Calculated properties

When the junction between BaTiO3 and Ba0.5Ca0.5TiO3, pseudomorphic on Ba0.5Ca0.5TiO3(001) is calculated with a dielectric-dependent hybrid + spin-orbit coupling (remark: this method failed a lab check: barrier for electrons), the conduction band offset ΔEc (positive if lower in BaTiO3) is 0.0755 eV.